Simulation summary

Mg1 O2 Zn1 [R3m], neutral O vacancy (V_O) (next to 1 Mg and 3 Zn), +3% biaxial strain in the (0001) plane (cubic {111}), 28-atom supercell, referenced to the pure elements by SevenNet-l3i5 (machine-learned potential) → defect formation energy 4.74 eV
La1 O8 Sc1 Ta2 [Cm], neutral O vacancy (V_O) (site 4 of 8), 24-atom supercell, referenced to the pure elements by DFT (PBEsol) (remark: doubtful: it includes the strain energy of another functional's geometry) → defect formation energy 6.66 eV
tau-Zr2Co21B6, neutral interstitial B (B_i), 29-atom supercell, referenced to the pure elements by DFT (PBE) → defect formation energy 0.03 eV
B1 PbS, neutral S vacancy (V_S), in the sulfur-rich limit, using a cell of 32 atoms by r2SCAN+rVV10 → defect formation energy 2.58 eV